Computed values

When an In atom (bonded to 5 O; 3.24 Å from the defect) at an O vacancy holding one H (charge -1; as H on metal; the missing O was bonded to 1 In, 1 Ga and 1 Zn; nearest metals In at 1.8 Å, Zn at 2.1 Å, Ga at 2.3 Å, In at 3.2 Å and In at 3.3 Å) in a-In–Ga–Zn–O with cation ratio In:Ga:Zn = 2:3:1 is calculated with LAK on r2SCAN geometries (remark: such values missed their lab check, which had only other elements; a learned potential made the glass; it may ionize in a larger cell; metals trap two of the electrons, and in HSE06 such forms are almost never as stable as charge +1; includes a lasting rearrangement of the glass), the C_Q(¹¹⁵In) is 137 MHz. We ran RPBE//rev-vdW-DF2 on the reaction Ti(N(CH3)2)4* + H* → Ti(N(CH3)2)3* + HN(CH3)2* on Si-terminated C54-TiSi2(111) precovered with 13.2 H per nm² (1.82 nm² cell) (remark: the layer has a lower arrangement that the search missed; the surface itself rearranges; the layer rearranges into a lower form than its reference; the search may have missed a lower arrangement of the layer; may include a further rebuilding of the surface; the clean surface was searched harder than the layer; the clean surface's cell may differ in width; the clean surface's value is doubtful) and found that its TS energy shift, covered minus clean surface, gas-referenced is 1.09 eV. We ran r2SCAN + harmonic transition-state theory on migration of the argon interstitial in titanium aluminide [P4/mmm] (in the fastest direction, within the (001) plane, under 1 bar of Ar, as if the solution stayed dilute and no compound formed) (remark: not checked against measurements; run without spin, though r2SCAN would give the crystal moments; reaching this path from the most stable site may cost more) and found that its log10 P (permeability in atoms/m/s, T = 100 °C) is -116.0, its log10 P (permeability in atoms/m/s, T = 400 °C) is -57.4 and its log10 P (permeability in atoms/m/s, T = 800 °C) is -30.1. We ran r2SCAN+rVV10 on the band of the bend of OH bonded to Si (mixed with the Si-O stretch of OH bonded to Si; the lower in wavenumber of 2 such; 3 modes per cell) at the reacting site after the step Hf-O-H* + TiCl4 → Hf-O-TiCl3* + HCl (earlier: HfCl4 binds at O-H and loses Cl as HCl, then H2O replaces the grafted group's Cl with OH, releasing HCl (three times)) on (101) surface of α-cristobalite SiO<sub>2</sub> with 4.9 Q³ silanols/nm² (1.6 nm² cell) (remark: not checked against measurements; the product may have lower forms) and found that its out-of-plane IR intensity per cell is 150 km/mol. We ran HSE06-D3//r2SCAN+rVV10 on hydroxylated wurtzite ZnO(0001) (5.6 bridging OH per nm²) with adsorbed C<sub>2</sub>H<sub>4</sub> (coverage 0.92 per nm², intact) (remark: not checked against measurements; the slab has an unscreened polarization field; a bond of the surface opens) and found that its adsorption energy E<sub>ads</sub> (negative = exothermic) is -0.83 eV. We ran ωB97M-V/SMD//B3LYP-D4 on Si–Si hydrolysis of SiH(OH)<sub>2</sub>-SiH<sub>3</sub> (silicon cluster model, aqueous, NH<sub>3</sub>-assisted) (3 further explicit waters, etchant at 1 mol/L, associative path) (remark: this method missed its lab check; in ωB97M-V/SMD it lies below a neighboring minimum, so is no barrier from that side) and found that its Gibbs free energy of the first transition state (Si-O bond formation) relative to the separated reactants at 25 °C is 44.9 kJ mol⁻¹ and its Gibbs free energy of the second transition state (H transfer) relative to the separated reactants at 25 °C is 48.5 kJ mol⁻¹. We ran r2SCAN meta-GGA on a Ga atom (bonded to 4 O; 2.84 Å from the defect) at an O vacancy (charge 0; the missing O was bonded to 1 Ga and 2 Zn; nearest metals Ga at 1.5 Å, Zn at 1.8 Å, Zn at 2.1 Å, Ga at 2.8 Å and Ga at 3.3 Å) in amorphous Ga-Zn oxide (Ga:Zn = 1:1) (remark: such values missed their lab check; a learned potential made the glass) and found that its gallium-71 quadrupolar coupling C_Q is 23.1 MHz and its quadrupolar asymmetry is 0.49. When the reaction PH2* → PH* + H* (decomposition of an adsorbed fragment; the group's H moves to a surface Sb atom that is three or more bonds from its site, and its P atom bonds to a surface Ga atom that is two bonds from its site) at two bonded surface atoms (Ga-PH2 and Sb-H) on otherwise clean GaSb(110) (1.58 nm² cell) is calculated with transition-state theory on r2SCAN+rVV10 (remark: this method missed its lab check on barriers; the surface rearranged as it relaxed), the log10[k(400 °C)/s⁻¹] is -0.8, the log10[k(550 °C)/s⁻¹] is 1.5 and the log10[k(700 °C)/s⁻¹] is 3.1. We ran rev-vdW-DF2 on cleavage of oxygen from surface-bound CH<sub>3</sub>N(CH<sub>3</sub>)CH<sub>2</sub>C(CH<sub>3</sub>)O, with CH<sub>3</sub>CCH<sub>2</sub>N(CH<sub>3</sub>)CH<sub>3</sub> and O both staying adsorbed, on Ni<sub>2</sub>Al<sub>3</sub>(10-11) terminated by aluminum (remark: this method missed its lab check; the barrier may be far too high, as the path may not begin at the reactant's lowest pose) and found that its activation barrier relative to the adsorbed reactant is 0.95 eV and its transition-state energy referenced to the vapor-phase reactant is -2.22 eV. When a bilayer of GaSe-type GaInS2 (S-Ga-In-S from the bottom) with its upper layer shifted 1/6 of the cell's long diagonal from AbbA AccA stacking (sites lettered from the bottom, anions in capitals, AbbA BaaB is at 1/3) is calculated with r2SCAN+rVV10 (remark: not checked against measurements), the energy relative to AbbA BaaB stacking is 45.14 meV per unit cell, the vdW gap d<sub>vdW</sub> (atomic plane to atomic plane) is 3.486 Å and the ΔV (top vacuum − bottom vacuum) is -769.8 mV. We ran rev-vdW-DF2 on an ordered monolayer of the alcohol C8H18O (R-OH → RO* + ½ H2, R = octyl) on clean Ir(111) (4.49 molecules per nm², 2 per cell) (remark: this kind of calculation missed its lab check) and found that its height of the monolayer's topmost atom above that of the uncoated surface, excluding hydrogen atoms is 9.8 Å. When HCOOH* on tmm-precovered Ru(10-15) (2.2 tmm/nm²) (1.35 nm² cell, tmm: trimethylenemethane) is calculated with r2SCAN+rVV10//rev-vdW-DF2 (remark: the same calculation in rev-vdW-DF2 missed its lab check on clean surfaces; the layer rearranges into a lower form than its reference; an adsorbed state may be short-lived; the search may have missed a lower arrangement of the layer), the E<sub>ads</sub> (negative if bound) is -1.53 eV and the change in adsorption energy relative to the clean surface (positive = weaker binding) is 0.07 eV.